{"formula": "rhombohedral La2 O6 Pt1 Zn1(11-20)", "sg": "R-3, rhombohedral", "case": "film thickness 8.5 Å", "xc": "WC", "ionization energy [eV]": 5.26}
{"formula": "In2Ga3PSb4", "sg": "R3m", "case": "(11-20) surface, 6.5 Å film", "xc": "HSE06", "ionization energy [eV]": 5.12}
{"formula": "orthorhombic Ga3 N2 P1(100)", "sg": "Imm2, orthorhombic", "case": "film thickness 6.8 Å", "xc": "r2SCAN", "ionization energy [eV]": 5.64}
{"formula": "SnZnO2", "sg": "Pm", "case": "(010) surface, 5.1 Å film", "xc": "vdW-DF2", "ionization energy [eV]": 5.38}
{"formula": "tetragonal Ba1 O6 Sc2 Sr2(101)", "sg": "I4/mmm, tetragonal", "case": "film thickness 4.0 Å", "xc": "r2SCAN", "ionization energy [eV]": 4.70}
{"formula": "lithium hafnium chloride", "case": "free-standing 2D crystal", "xc": "HSE06", "ionization energy [eV]": 9.11}
{"formula": "monoclinic calcium pyrotantalate(110)", "sg": "C2/m, monoclinic", "case": "film thickness 16.3 Å", "xc": "HSE06", "ionization energy [eV]": 7.59}
{"formula": "orthorhombic ordered RbCl0.2I0.8(100)", "sg": "Immm, orthorhombic", "case": "film thickness 10.0 Å", "xc": "rMS-RPBEl", "ionization energy [eV]": 5.29}
{"formula": "monoclinic Cd2 S2 Te1 Zn1(010)", "sg": "Cm, monoclinic", "case": "film thickness 4.1 Å", "xc": "PBEsol", "ionization energy [eV]": 5.77}
{"formula": "β-sodium gallate(010)", "case": "film thickness 3.6 Å", "xc": "HSE06", "ionization energy [eV]": 6.38}
{"formula": "monoclinic Ge1 I4 Pb1", "sg": "C2/m, monoclinic", "case": "free-standing 2D crystal, 3-layer", "xc": "HSE06", "ionization energy [eV]": 6.51}
{"formula": "Cu2 S3 Zr1", "case": "free-standing 2D crystal", "xc": "HSE06", "ionization energy [eV]": 5.96}